With transition-state theory on rev-vdW-DF2//r2SCAN+rVV10, we obtain for the reaction O-H* + HfCl4 → O-HfCl3* + HCl at a full inhibitor layer of 1,2-ethanedithiol (bound by ethanedithiol + OH* → C2H5S2* + H2O; 3.3 per nm²) on non-crystalline HfO2 with 6.7 surface OH groups per square nanometer (1.19 nm² cell, gas at 10 Pa) (remark: not checked against measurements; an unconfirmed saddle; one patch of a glass that a learned potential made; the separated products may be too high; with estimated vibrations) a log10 of the site-normalized net reaction rate in s⁻¹ at 150 °C, with competing channels neglected of -4.1, a log10 of the site-normalized net reaction rate in s⁻¹ at 250 °C, with competing channels neglected of -3.5 and a log10 of the site-normalized net reaction rate in s⁻¹ at 350 °C, with competing channels neglected of -3.2.
With transition-state theory on r2SCAN+rVV10, we obtain for the reaction O-H* + Si(NCO)4 → O-Si(NCO)3* + HNCO at a full inhibitor layer of (dimethylamino)trimethylsilane (bound by SiMe3(NMe2) + H* → SiC3H9* + C2H7N; 2.8 per nm²), less one molecule per cell, on amorphous SiO2 with 4.1 OH per nm² (1.45 nm² cell, gas at 10 Pa) (remark: not checked against measurements; one patch of a glass that a learned potential made; the slab has a lower form; with estimated vibrations) a log10 of the site-normalized net reaction rate in s⁻¹ at 150 °C, with competing channels neglected of -10.8, a log10 of the site-normalized net reaction rate in s⁻¹ at 250 °C, with competing channels neglected of -9.3 and a log10 of the site-normalized net reaction rate in s⁻¹ at 350 °C, with competing channels neglected of -8.2.
Calculations on the reaction RuO4 → RuO3* + O* at a full inhibitor layer of 1-hexyne (bound by BuCCH → C6H9* + ½ H2; 5.6 per nm²) on bare TiN(100) (1.78 nm² cell, gas at 10 Pa) with transition-state theory on r2SCAN+rVV10 (remark: not checked against measurements; a surface atom is drawn up, over an unknown barrier; from a constrained structure, not a true saddle; its electronic state is in doubt; other bonds change too; the adsorbed precursor is ionized, so this holds only at about one per cell; the inhibitors move aside, over an unknown barrier; the top may be a constrained point on the way into the layer; the top of the way in, as none of the reaction's own was located; with estimated vibrations) yield a log10 of the site-normalized net reaction rate in s⁻¹ at 150 °C, with competing channels neglected of 4.3, a log10 of the site-normalized net reaction rate in s⁻¹ at 250 °C, with competing channels neglected of 4.2 and a log10 of the site-normalized net reaction rate in s⁻¹ at 350 °C, with competing channels neglected of 4.1.
Calculations on the reaction HfCl4 → HfCl3* + Cl* at a full inhibitor layer of octylphosphonic acid (bound by OctPO3H2 → PC8H18O3* + ½ H2; 5.4 per nm²), less one molecule per cell, on bare Cu(111) slab (1.48 nm² cell, gas at 10 Pa) with transition-state theory on r2SCAN+rVV10 (remark: not checked against measurements; from a constrained structure, not a true saddle; the inhibitors move aside, over an unknown barrier; the reference layer relaxed to a lower form; the top may be a constrained point on the way into the layer; with estimated vibrations) yield a log10 of the site-normalized net reaction rate in s⁻¹ at 150 °C, with competing channels neglected of -12.7, a log10 of the site-normalized net reaction rate in s⁻¹ at 250 °C, with competing channels neglected of -10.2 and a log10 of the site-normalized net reaction rate in s⁻¹ at 350 °C, with competing channels neglected of -8.4.
With transition-state theory on r2SCAN+rVV10, we obtain for the reaction HfCp(NMe2)3 → Hf(C5H5)(NMe2)2* + NMe2* (HfCp(NMe2)3 = (cyclopentadienyl)tris(dimethylamido)hafnium) at a full inhibitor layer of octylphosphonic acid (bound by OctPO3H2 → PC8H18O3* + ½ H2; 5.7 per nm²) on bare Ru(0001) slab (1.57 nm² cell, gas at 10 Pa) (remark: not checked against measurements; a surface atom is drawn up, over an unknown barrier; from a constrained structure, not a true saddle; the final products' energy is unknown; with estimated vibrations) a log10 of the site-normalized net reaction rate in s⁻¹ at 150 °C, with competing channels neglected of -125.5, a log10 of the site-normalized net reaction rate in s⁻¹ at 250 °C, with competing channels neglected of -102.9 and a log10 of the site-normalized net reaction rate in s⁻¹ at 350 °C, with competing channels neglected of -87.4.
Calculations on the reaction O-[C6H11]* + Ru(EtCp)2 → O-Ru(EtCp)* + [C6H11]EtCp (Ru(EtCp)2 = bis(ethylcyclopentadienyl)ruthenium) at a full inhibitor layer of 3-hexyne (bound by hexyne + H* → C6H11*; 2.8 per nm²) on wurtzite CoO(0001) with 5.7 bridging OH per nm² (a model of cobalt's native oxide) (1.40 nm² cell, gas at 10 Pa) with transition-state theory on rev-vdW-DF2//r2SCAN+rVV10 (remark: not checked against measurements; from a constrained structure, not a true saddle; the final products' energy is unknown; this method nearly closes the oxide's gap; with estimated vibrations) yield a log10 of the site-normalized net reaction rate in s⁻¹ at 150 °C, with competing channels neglected of -69.8, a log10 of the site-normalized net reaction rate in s⁻¹ at 250 °C, with competing channels neglected of -56.6 and a log10 of the site-normalized net reaction rate in s⁻¹ at 350 °C, with competing channels neglected of -47.7.
With transition-state theory on optB88-vdW//r2SCAN+rVV10, we obtain for the reaction Ru(EtCp)(NC4H4) → C11H12NRu* + H* (by C-H scission; Ru(EtCp)(NC4H4) = (ethylcyclopentadienyl)(pyrrolyl)ruthenium) on amorphous MoO3 with 4.1 OH per nm² (a model of molybdenum's native oxide) (1.46 nm² cell, gas at 10 Pa) (remark: r2SCAN+rVV10 missed its lab check on sticking probabilities; an upper limit; from a constrained structure, not a true saddle; its electronic state is in doubt; one patch of a glass that a learned potential made; with estimated vibrations) a log10 of the site-normalized net reaction rate in s⁻¹ at 150 °C, with competing channels neglected of -17.6, a log10 of the site-normalized net reaction rate in s⁻¹ at 250 °C, with competing channels neglected of -12.2, a log10 of the site-normalized net reaction rate in s⁻¹ at 350 °C, with competing channels neglected of -10.3 and a log10 of the site-normalized net reaction rate in s⁻¹ at 450 °C, with competing channels neglected of -9.2.
With transition-state theory on rev-vdW-DF2//r2SCAN+rVV10, we obtain for the reaction Ru(EtCp)2 → Ru(EtCp)* + EtCp* (Ru(EtCp)2 = bis(ethylcyclopentadienyl)ruthenium) on bare cubic TaN(100), distorted (1.54 nm² cell, gas at 10 Pa) (remark: this method missed its lab check on sticking probabilities; a higher saddle may lie on the way; a structure isn't fully relaxed; its electronic state is in doubt; the ideal slab's distortion is peculiar to this cell; the saddle may be that of another motion) a log10 of the site-normalized net reaction rate in s⁻¹ at 150 °C, with competing channels neglected of -2.0, a log10 of the site-normalized net reaction rate in s⁻¹ at 250 °C, with competing channels neglected of -1.8, a log10 of the site-normalized net reaction rate in s⁻¹ at 350 °C, with competing channels neglected of -1.7 and a log10 of the site-normalized net reaction rate in s⁻¹ at 450 °C, with competing channels neglected of -1.6.
With transition-state theory on r2SCAN+rVV10, we obtain for the reaction HfCp2Cl2 → C10H9Cl2Hf* + H* (by C-H scission; HfCp2Cl2 = dichlorobis(cyclopentadienyl)hafnium) at a full inhibitor layer of butanethiol (bound by BuSH → C4H9S* + ½ H2; 6.1 per nm²), less one molecule per cell, on bare W(110) slab (1.48 nm² cell, gas at 10 Pa) (remark: not checked against measurements; assumes that the H is carried off; the inhibitors move aside, over an unknown barrier; the reference layer relaxed to a lower form; with estimated vibrations) a log10 of the site-normalized net reaction rate in s⁻¹ at 150 °C, with competing channels neglected of -23.4, a log10 of the site-normalized net reaction rate in s⁻¹ at 250 °C, with competing channels neglected of -19.3 and a log10 of the site-normalized net reaction rate in s⁻¹ at 350 °C, with competing channels neglected of -16.5.
Calculations on the reaction Mo(CO)6 → Mo(CO)5* + CO* at a full inhibitor layer of (dimethylamino)dimethyl(octyl)silane (bound by SiMe2(nOct)(NMe2) → SiC12H28N* + ½ H2; 2.6 per nm²) on bare Mo(110) slab (1.54 nm² cell, gas at 10 Pa) with transition-state theory on rev-vdW-DF2//r2SCAN+rVV10 (remark: not checked against measurements; from a constrained structure, not a true saddle; other bonds change too; the final products' energy is unknown; the inhibitors move aside, over an unknown barrier; the top may be a constrained point on the way into the layer; with estimated vibrations) yield a log10 of the site-normalized net reaction rate in s⁻¹ at 150 °C, with competing channels neglected of -37.9, a log10 of the site-normalized net reaction rate in s⁻¹ at 250 °C, with competing channels neglected of -31.3 and a log10 of the site-normalized net reaction rate in s⁻¹ at 350 °C, with competing channels neglected of -26.8.
Calculations on the reaction N-H* + Ru(EtCp)2 → N-Ru(EtCp)* + EtCpH (Ru(EtCp)2 = bis(ethylcyclopentadienyl)ruthenium) at a full inhibitor layer of 1,2-ethanedithiol (bound by ethanedithiol + NH2* → C2H5S2* + NH3; 3.4 per nm²) on amorphous Si3N4 with 4.3×10¹⁴ cm⁻² NH2 and 4.3×10¹⁴ cm⁻² NH (1.16 nm² cell, gas at 10 Pa) with transition-state theory on ωB97M-V//r2SCAN+rVV10 (remark: not checked against measurements; an unconfirmed saddle; crowded by its periodic images; its edge-sharing tetrahedra may be unusually reactive; one patch of a glass that a learned potential made; the reference layer relaxed to a lower form; the separated products may be too high; the slab has a lower form; with estimated vibrations) yield a log10 of the site-normalized net reaction rate in s⁻¹ at 150 °C, with competing channels neglected of -37.7, a log10 of the site-normalized net reaction rate in s⁻¹ at 250 °C, with competing channels neglected of -30.8 and a log10 of the site-normalized net reaction rate in s⁻¹ at 350 °C, with competing channels neglected of -26.1.